Within HSE06 hybrid DFT, a neutral O-site vacancy in tetragonal InY2LaO (space group #123) (pure-element reservoirs, 30-atom supercell) (remark: doubtful: it includes the strain energy of another functional's geometry) is found to have a formation energy of 6.25 eV.
Within DFT (PBEsol), a (100) slab of tetragonal GaZnNb (space group #129) (9.2-Å-thick slab) is found to have a calculated band gap of 0.00 eV.
A neutral Ti-site vacancy in monoclinic AlCu2Ti (space group #10) (pure-element reservoirs, 36-atom supercell) was studied in r2SCAN+rVV10 (remark: doubtful: it includes the strain energy of another functional's geometry), where its formation energy equals 1.12 eV.
Substitutional Ru on the Al site in tetragonal Al2NiO4 (space group #141) (substituted fraction x = 1/8) was studied in DFT-LDA, where its near-Fermi-level density of states (DOS, window half-width ≈ 0.4 eV) equals 0.542 states/eV per atom, its electron spin polarization in an energy window around EF equals -82.32 %, its net spin magnetisation per cell equals 8.938 Bohr magnetons and its largest local magnetic moment (spin contribution) equals 1.563 Bohr magnetons.
Within PBEsol+DMFT, substitutional Sn on the Al site (12-fold site) in tetragonal Al3CoMn2 (space group #123) (substituted fraction x = 1/12) is found to have a maximum dynamically screened moment of a d shell in the paramagnetic state of 2.281 Bohr magnetons and a largest unscreened (instantaneous) d-shell local moment of 2.775 Bohr magnetons.
Within DFT (PBEsol), a neutral Si vacancy in Hf4C2SiGe (space group P-6m2) (32-atom cell, from the pure elements) (remark: doubtful) is found to have a formation energy of 2.41 eV.
A (10-11) slab of AlB2-type YB2 (space group #191) (11.4-Å-thick slab) was studied in r2SCAN meta-GGA, where its mean nearest-neighbour distance equals 2.102 Å, its distance between the top and bottom atomic planes of the slab equals 9.395 Å and its separation of the closest pair of atoms equals 1.806 Å.
Within HSE06 hybrid DFT, a (10-10) film of Al3PdIr2Zr3 (approximately 12 Å thick, indexed in the unit cell of the ordered structure) is found to have an E_vac − EF of 3.99 eV.